Computed values

Task: estimate the r2SCAN result for rhombohedral NbTiHf2N4 (space group R3m, #160).
Answer: cell parameter a 3.135 angstrom, unit-cell parameter c 30.66 angstrom, ρ_calc 10.57 g cm⁻³, avg. NN distance r_NN 2.197 angstrom and minimum atomic pair distance r_min 2.126 angstrom